First-principles data

With rev-vdW-DF2, we obtain for As-substituted ZrSi2(021) (Si-terminated, one Si → As, site depth 5.3 Å) (axes c < a < b) (remark: this method missed its lab check on pure metals) a substitution energy (As taken from gaseous AsH3 minus 3/2 H2, Si returned to solid Si) of -0.97 eV. With r²SCAN+rVV10 on rescaled rev-vdW-DF2 geometries, we obtain for Mo_Ta in ε-TaN(10-11) (N termination, site depth 3.3 Å) (remark: the same calculation in rev-vdW-DF2 missed its lab check on pure metals) a substitution energy (Mo taken from solid Mo, Ta returned to solid Ta) of 1.34 eV. With BEEF-vdW on rescaled rev-vdW-DF2 geometries, we obtain for one substitutional titanium atom on the molybdenum sublattice 2.3 Å beneath the Mo/Si-terminated (110) facet of tetragonal-phase MoSi2 (remark: the same calculation in rev-vdW-DF2 missed its lab check on pure metals) a substitution energy (Ti taken from solid Ti, Mo returned to solid Mo) of 0.30 eV and a segregation energy (from the like site 4.6 Å deep, negative if this site is favored) of -0.06 eV. Calculations on As in place of one Al atom 5.7 Å below the Al-terminated NiAl(100) surface with rev-vdW-DF2 (remark: this method missed its lab check on pure metals; the clean slab may be magnetic; run without spin, though it may be magnetic) yield a substitution energy (As taken from gaseous AsH3 minus 3/2 H2, Al returned to solid Al) of 0.91 eV. With BEEF-vdW on rescaled rev-vdW-DF2 geometries, we obtain for one In atom filling a single Ti vacancy 0.8 Å beneath the Si/Ti-terminated (210) facet of TiSi (axes b < c < a, In relaxes off the site) (remark: the same calculation in rev-vdW-DF2 missed its lab check on pure metals) a substitution energy (In taken from gaseous InH3 minus 3/2 H2, Ti returned to solid Ti) of 0.21 eV and a segregation energy (from the like site 5.1 Å deep, negative if this site is favored) of -1.92 eV.